First-principles data

compound; case; method; remark; lattice parameter a [Å]; c lattice parameter [Å]
La-doped layered hexagonal Al₀.₇₅Sc₀.₂₅N (16.7% of cation sites, layers held flat); clamped to the wurtzite phase's (0001) plane at +3% biaxial strain, one quasi-random Al28Sc12La8N48 cell; DFT-PBEsol; not checked against measurements; 3.468; 4.628